Calculated properties

r²SCAN gives the (Al(Hf)–Al(Hf)) defect complex in m-HfO2 (spin state with total moment 1 μB for defect charge -1 and 0 μB for defect charge -2, metastable form of the defect at charge -1) (remark: one charge is never the lowest (negative U); the host also self-traps holes; from an extrapolated curve; such barriers missed their lab check, and real ones can be far lower) a classical hole capture barrier at charge -2 from the configuration coordinate diagram of 0.03 eV and a Marcus activation energy for hole capture by the defect in charge state -2 of 0.07 eV.
PBEsol predicts that an ordered alloy with gallium at a site fraction x = 1/8 on the indium sublattice of InP (F-43m) (neutral In7GaP8 supercell, space group F-43m, uniaxial tension along [111], all other stress components relaxed) has a true stress at 1% tensile strain of 1.11 GPa, a true stress at 2.5% tensile strain of 2.74 GPa, a true stress at 5% tensile strain of 5.38 GPa, a true stress at 7.5% tensile strain of 7.78 GPa, a true stress at 10% tensile strain of 9.82 GPa and a true stress at 12.5% tensile strain of 11.4 GPa.
r²SCAN+rVV10 gives the band of the O-H stretch of hydrogen-bonded OH bonded to In and Zn (one mode per cell) at the reacting site after the step O-H* + O-AlMe2* → (O)2AlMe* + CH4 (earlier: AlMe3 monomer binds at O-H and loses Me as CH4) on amorphous InGaZnO4 surface carrying 6.9 × 10¹⁴ OH/cm² (1.2 nm² surface cell) (remark: one small patch, and a learned potential made the glass; the product may have lower forms) a d_avg of the bonds involved in the stretching mode of 0.970 angstrom and a hydrogen-bonding distance r(H···O) of 2.11 angstrom.
LAK on r²SCAN geometries gives an O atom (bonded to 3 In and 1 Ga; 3.22 Å from the defect) at an O vacancy (charge 0; the missing O was bonded to 1 In, 2 Ga and 1 Zn; nearest metals Ga at 1.8 Å, In at 1.8 Å, Zn at 2.5 Å, Ga at 2.5 Å and Ga at 3.5 Å) in amorphous phase of In-Ga-Zn-O with 3:2:1 cation stoichiometry (remark: such values missed their lab check; a learned potential made the glass) a ¹⁷O quadrupole coupling constant (C_Q) of 2.19 MHz.
r²SCAN+rVV10 predicts that MgCp2 adsorbed on amorphous SiO2 with 4.1 OH per nm² (molecular adsorption, coverage 0.69 nm⁻²) (remark: partly dissociated, with a bond stretched by over 18%; one small patch, and a learned potential made the glass; the surface is metastable, as it has a lower form) has a nonlocal correlation contribution to the adsorption energy (dispersion) of -0.54 eV.
rev-vdW-DF2 gives an ordered monolayer of the carboxylic acid C8H8O2 (R-COOH → RCOO* + ½ H2, R = benzyl) on bare Ru(0001) (3.17 molecules per nm², 1 per cell) (remark: this kind of calculation missed its lab check; such tilts were far too large) a chain tilt angle from the surface normal of 75 degrees.
HSE06 predicts that a single oxygen vacancy near the interface between (100)-oriented orthorhombic Hf0.5Zr0.5O2 and the amorphous SiO2 beneath it (offset 1.8 Å from interface no. 2 toward the interior of the orthorhombic Hf0.5Zr0.5O2) (remark: one site in one model; a metastable level; this method missed its lab check) has a trap level E_t(0/-1) referenced to E_V of orthorhombic Hf0.5Zr0.5O2 of 5.01 eV and a trap level E_t(-1/-2) referenced to E_V of orthorhombic Hf0.5Zr0.5O2 of 4.91 eV.
RPBE predicts that a single Al adatom at a close-packed step of W(110) (remark: the same calculation in r2SCAN+rVV10 missed its lab check on barriers) has a terrace hopping barrier, upper terrace of 0.544 eV, a migration barrier along the step bottom, by hopping of 0.486 eV, an E_hop for descent over the step (from the upper edge) of 0.840 eV and an Ehrlich-Schwoebel (ES) barrier, hopping mechanism, as descent saddle minus terrace saddle of 0.438 eV.
RPBE ΔSCF on r²SCAN+rVV10 geometries predicts that a C atom (in C2H5O; bonded to 2 H, O and C) of reacted EtOH (split into C2H5O (on Ta) and H (on Ta)) on bare θ-TaN(0001), ending in Ta (coverage 1.12 × 10¹⁴ cm⁻²) (remark: its lab check passed, but had no case like this; the surface is metastable, as it has a lower form; other products may be lower) has a BE(C 1s) relative to the Fermi edge with single-line experimental calibration of 286.46 eV.
HSE06-D3(BJ)//r²SCAN+rVV10 gives the reaction B(C2H5)3(g) + H* → B(C2H5)2* + C2H6(g) (exchange with a surface group; the molecule's C atom bonds to the surface group's H atom, and the rest of the molecule stays on the surface) at a surface Ga atom on hydrogen-covered GaN(0001) (three-quarters of the surface atoms H-terminated, A = 1.05 nm² per cell) (remark: not checked against measurements) a reactant adsorption energy (negative if bound) of -0.80 eV, an energy of the separated products relative to the separated reactants of 0.16 eV, a pre-desorption reaction energy, from separated reactants to adsorbed products of -0.39 eV and a product desorption energy of 0.55 eV.
PBEsol on HSE06 geometries gives B on Ga's site next to interstitial H in zinc-blende GaAs (F-43m) (charge 0, spin 1/2, about C3v symmetry, nucleus: As with 4 Ga at 2.44 to 2.46 Å, 3.74 Å from the atom with the most spin, mean of 3 alike) (remark: the isotropic part lacks core polarization; in a test radical the isotropic part was over 25% off the all-electron value) a Fermi contact hyperfine constant of ⁷⁵As of 49.0 MHz and a b(⁷⁵As) (anisotropic hf term, A∥ = a + 2b) of 9.37 MHz.
RPBE predicts that a single oxygen vacancy near the interface between (100)-oriented orthorhombic HfO2 and the amorphous SiO2 beneath it (3.0 Å into the orthorhombic HfO2 from interface 1, total charge 0, reaction: among the atoms of the O vacancy + H2, a step that breaks Hf-H and forms Hf-H and Hf-H) (remark: one path at one site in one model; a more direct path may be much lower; the start was held apart, and is no minimum; a doubtful saddle; no saddle lies above both ends; not checked against measurements) has an energy barrier from the initial state to the transition state of 0.00 eV.
G0W0@ωB97X-D3(BJ)//ωB97X-D3(BJ) predicts that gaseous TaCl4(dmp) (name: tetrachloro(3-dimethylaminopropyl)tantalum) (remark: not checked against measurements) has an ionisation energy of occupied level 25, counted from the highest, degenerate levels grouped of 25.1 eV and an ionisation energy of occupied level 26, counted from the highest, degenerate levels grouped of 29.6 eV.
HSE06 on r²SCAN geometries predicts that an O atom (bonded to 1 In, 1 Ga and 2 Zn; 2.49 Å from the defect) at an O vacancy (charge 0; the missing O was bonded to 1 In, 1 Ga and 1 Zn; nearest metals Ga at 1.4 Å, Zn at 1.6 Å, In at 2.1 Å, Zn at 3.3 Å and Zn at 3.4 Å) in amorphous In-Ga-Zn oxide (In:Ga:Zn = 5:1:3) (remark: such values missed their lab check; a learned potential made the glass) has a ¹⁷O quadrupole coupling constant (C_Q) of -2.38 MHz.
LAK on r²SCAN geometries predicts that an O atom (bonded to 2 In and 1 Ga; 3.58 Å from the defect) at an O vacancy (charge +2; the missing O was bonded to 1 In, 1 Ga and 1 Zn; nearest metals Zn at 1.7 Å, Ga at 1.9 Å, In at 2.3 Å, Ga at 3.5 Å and Ga at 3.8 Å) in amorphous In-Ga-Zn oxide (In:Ga:Zn = 2:3:1) (remark: such values missed their lab check; a learned potential made the glass) has a ¹⁷O quadrupole coupling constant (C_Q) of 5.99 MHz.
r²SCAN on r²SCAN+rVV10 geometries predicts that a Si atom (in Cl3Si; bonded to 3 Cl, and to Ti of the surface; one of 2 alike) of the adsorbed product of the step Si2Cl6 → SiCl3* + SiCl3* (SiCl3 = trichlorosilyl) on bare TiN(100) (coverage 0.86 per nm²) (remark: the product may have lower forms) has a Bader effective charge of silicon in the ground state of 1.59 e, an atoms-in-molecules (AIM) charge on Si with the core vacancy present and its charge counted of 1.07 e and a screening electrons gained by the adsorbate with the core hole (Bader count, which overstates charge transfer) of 0.80.
LAK on r²SCAN geometries predicts that an In atom (bonded to 5 O; 2.54 Å from the defect) at an O vacancy holding two H (charge +2; as one H on metal and a hydroxyl; the missing O was bonded to 2 Ga; nearest metals Ga at 1.8 Å, Ga at 2.0 Å, Ga at 2.7 Å, In at 3.3 Å and In at 3.5 Å) in amorphous indium gallium oxide with an atomic In:Ga ratio of 1:2 (remark: such values missed their lab check, which had only other elements; a learned potential made the glass) has a ¹¹⁵In nuclear quadrupole coupling constant (C_Q) of 297 MHz.
r²SCAN gives aluminum substituting for indium together with added fluorine near the amorphous HfO2/amorphous In2O3 interface (a-In2O3 side of interface 1, d = 0.3 Å) (remark: one site in one model; the glass itself may hold the carrier; the passivant doesn't stay bonded at the defect; its depth differs with its charge; the same calculation in HSE06 missed its lab check) a thermodynamic transition level ε(0/-1) relative to the valence band maximum of amorphous In2O3 of 0.25 eV.
harmonic transition-state theory on RPBE//rev-vdW-DF2 gives SiH3Cl* → SiH3* + Cl* on the Ni-terminated (100) surface of δ-Ni2Si (b < a < c setting) with 2.9 CH2CHCH2/nm² preadsorbed (supercell area of 1.05 nm²) (remark: the barrier may be too high, as the path starts above the reactants' lowest state; the layer rearranges into a higher form than its reference, and a lower one may exist; the barrier may be too low, as DFT didn't follow the whole path) a log10(reaction probability per collision from the gas) at 300 °C, site blocking by the layer ignored of -13.9.
PBE0-D3(BJ)/SMD//B3LYP-D4 predicts that the aqueous-phase H2O2/NH3 oxidation of the Si–Si bond in a SiHF2-SiH3 cluster representing silicon (multi-step oxidation pathway, 3 extra explicit waters, 1 mol L⁻¹ pre-associated etchant) (remark: this method missed its lab check) has a Gibbs free energy of association of the separated reactants into the reactant complex at 25 °C of 25.6 kJ mol⁻¹, a Gibbs free energy difference ΔG at 25 °C of transition state 1 (Si-O formation accompanied by H transfer) with respect to the sum of the isolated reactants of 32.0 kJ mol⁻¹, a free energy of the adduct intermediate relative to the isolated reactants at 25 °C of -11.2 kJ mol⁻¹, a relative Gibbs energy of TS2 at 25 °C (forming Si-O, breaking Si-Si and O-O, transferring H, separated reactants = 0) of 9.1 kJ mol⁻¹ and a free energy of the product complex with respect to the isolated reactants at 25 °C of -538.0 kJ mol⁻¹.
r²SCAN gives Cl at the Ru(0001)/bcc Ta(110) coincidence interface (substitution at the Ru site under greatest compression, one solute per 0.76 nm², 6:5 surface-cell ratio, relative rotation 19.5°, Ta under 0.2% and -1.8% strain) (remark: not checked against measurements; an idealized interface, with no sites tried inside the Ta) a ΔE_seg (bulk Ru substitutional reference, negative = exothermic segregation) of -0.21 eV.
r²SCAN predicts that a Si-centred dangling bond with O₂Si back-bonds near the interface of SiO2 grown on Si(111) (1.4 Å into the amorphous SiO2 from interface 1, total charge 0, reaction: Si-H + H2O → Si-OH + H2) (remark: one path at one site in one model; only H's modes are counted; not checked against measurements) has a ZPE correction to the forward barrier (H) of -0.147 eV, a zero-point energy of the transition state minus that of the reactant state, with deuterium of -0.104 eV, a change in reverse barrier height due to zero-point energy, H case of -0.006 eV, a ZPVE correction to the reverse reaction barrier with D of -0.004 eV, a ZPE correction to the reaction energy (H) of -0.141 eV and a ZPE correction to the reaction energy (D) of -0.100 eV.
r²SCAN+rVV10 predicts that the band of the symmetric N-H stretch of hydrogen-bonded NH2 bonded to Hf and Si (one mode per cell) at the reacting site before the step N-HfCl3* + N2H4 → N-HfCl2(NHNH2)* + HCl (earlier: HfCl4 binds at N-H and loses Cl as HCl) on β-Si3N4(0001) with 6.0 NH2/nm² and 6.0 NH/nm² (1.5 nm² surface cell) (remark: such values missed their lab check in r2SCAN+rVV10) has a band position (harmonic approximation) of 3379 cm-1 and a harmonic frequency with H replaced by D of 2446 cm-1.
HSE06 gives tetragonal P42/nmc Hf0.5Zr0.5O2 with C occupying 1.56% of anion sites and compensating V_O on 1.56% of O sites (fully relaxed, single Hf16Zr16CO62 SQS) (remark: the same calculation in r2SCAN+rVV10 missed its lab check; the tetragonal cell is distorted, and is tetragonal only on average; the cell is held, and may deform if free) a one third of the trace of the static dielectric tensor at fixed strain of 59.8, a minimum principal value of the static relative permittivity tensor at fixed strain of 19.5, an ε_2^S (static, ε_1^S ≤ ε_2^S ≤ ε_3^S, principal values) of 50.9 and a largest eigenvalue of the static dielectric tensor at fixed strain of 108.9.